DFT results

[r2SCAN meta-GGA] Al2Be3Cu [R-3m]: density ρ = 3.70 g/cm3, formation energy with respect to competing phases = 39 meV per atom, cohesive energy = 3.81 eV atom⁻¹, density of states at the Fermi level = 0.22 per eV per atom
[VASP (PBEsol)] crystal of BP grown at anion share 0.29 and a temperature of 1100 °C, with beryllium doping of 10^19.7 per cm³: log10 of the hole concentration in cm⁻³ = 19.70, acceptor depth = 0.0710 eV, log10 of the solubility limit in cm⁻³ = 19.77, supersaturation expressed as a chemical potential difference = -0.0372 eV
[r²SCAN+rVV10] ZnPbLi2O4 [I-4], (100) slab: ionization potential (semilocal DFT) = 7.64 eV, electron affinity χ from a semilocal functional = 6.35 eV
[r²SCAN+rVV10] Tb5Na3Cl18 [P-6]: formation energy from the elements = -2.58 eV atom⁻¹
[r²SCAN+rVV10] MoSeBr [F-43m]: volume per atom = 21.9 Å^3/atom
[r2SCAN meta-GGA] Ni3Sc2TbSb3 [I-4m2] (remark: 4f moments left out): net spin moment = 0.00 Bohr magnetons per atom
[r²SCAN+rVV10] LiTl3Cl6 [Fm-3m]: formation energy from the elements = -1.30 eV atom⁻¹
[our DFT code (PBEsol)] Al2O3: α-Al2O3 with 1 Al and 1 H added, in charge state +2, structure dd9214: energy relative to the starting structure = -2.35 eV
[our DFT code (PBEsol)] Si: the Si(001) surface with 6 O added, structure f8ee33: energy relative to the starting structure = -0.73 eV
[r²SCAN+D4] ThPBr [Pmmn], (001) slab: valence band maximum below the vacuum level = 5.36 eV
[r2SCAN meta-GGA] Eu2Ir2I [P-6m2]: elongation of the equilibrium crystal shape = 1, Wulff shape flatness = 2.66, relative area of the most exposed facet family in the Wulff construction = 47 %, Wulff-shape surface energy Σγ_hkl A_hkl/ΣA_hkl = 0.66 J/m², formation energy E_f of 5 nm NPs = -0.827 eV atom⁻¹, sphericity (Wulff construction) = 0.81
[r²SCAN+rVV10] BeBaS2 [C2/c], (111) slab: specific surface energy = 0.50 J/m²
[r2SCAN meta-GGA] strontium pernitride [I4/mmm]: largest local moment = 0.27 Bohr magnetons, magnetization = 0.00 T, abs((N_↑ − N_↓)/(N_↑ + N_↓)) at EF = 0.0 %, E(lowest non-FM order) − E(FM) = -65 meV per magnetic atom
[r2SCAN meta-GGA] CaLaNi4 [P63mc], (10-10) surface, no spin: specific surface energy = 0.99 J/m²
[VASP (PBE, rigid bands)] H|Ge2|Br at +1% strain with 21×10¹² electrons per cm²: Stark shift of Eg = -66 meV, applied gate voltage = 2.61 V, capacitance-equivalent thickness (CET) = 1.90 nm
[DFT (PBE)] BaAl2 [Imma], (011) surface: specific surface energy = 0.46 J/m²
[our DFT code (rVV10)] Cd ZIF with Cl at position 2 and N at 4 and 5: K (uniform strain) = 6.29 GPa, relative static permittivity εr(0) = 2.16, density ρ = 1.01 g/cm3
[evGW0 from r²SCAN] calcite CaCO3 [R-3c]: smallest direct gap from eigenvalue self-consistent GW0 = 9.57 eV
[PBE-D3(BJ)] SiO2 with the CAN topology at 480 K and 3 bar: lattice energy relative to the quartz form = 10.4 kJ/mol per T
[HSE06, with the vacuum from r²SCAN+rVV10] PbAsO3Cl [P-3], (0001) surface: HSE06 ionisation potential (IP) = 7.56 eV, EA (HSE06, most stable surface) = 3.79 eV
[r2SCAN meta-GGA] CoLaSi [P4/nmm]: largest local moment = 0.84 Bohr magnetons, magnetization = 0.00 T, abs((N_↑ − N_↓)/(N_↑ + N_↓)) at EF = 0.0 %, E(lowest non-FM order) − E(FM) = -4 meV per magnetic atom
[r2SCAN meta-GGA] Ru2Si [Pnma], (010) surface: WF = 4.81 eV
[r²SCAN+D4] AlGeSe [R-3m]: volume per atom = 24.3 Å^3/atom
[r2SCAN meta-GGA] kieserite (MgSO4·H2O): formation energy from the elements = -1.80 eV atom⁻¹; vs experimental value: formation enthalpy -382.9 kcal/mol for MgSO4(H2O)1 (298 K, crystalline)